{"compound": "CaBi2SiO6", "space_group": "Pnma", "method": "r²SCAN", "calculated density [g cm⁻³]": 6.43, "signed distance to the hull of all other phases (positive above) [meV per atom]": 38, "cohesive energy per atom [eV/atom]": 5.09}
{"compound": "SnSi6 (tin silicide)", "space_group": "P21/m", "method": "r²SCAN", "calculated density [g cm⁻³]": 3.07, "signed distance to the hull of all other phases (positive above) [meV per atom]": 45, "cohesive energy per atom [eV/atom]": 4.42, "Fermi-level density of states [per eV per atom]": 0.07}
{"compound": "NbTeF2", "space_group": "P2/m", "method": "r2SCAN+rVV10", "calculated density [g cm⁻³]": 4.81, "signed distance to the hull of all other phases (positive above) [meV per atom]": 133, "cohesive energy per atom [eV/atom]": 4.88, "Fermi-level density of states [per eV per atom]": 0.31}
{"compound": "Zr2P4O11F6", "space_group": "C2/m", "method": "r2SCAN+rVV10", "calculated density [g cm⁻³]": 3.18, "signed distance to the hull of all other phases (positive above) [meV per atom]": 2, "cohesive energy per atom [eV/atom]": 5.74}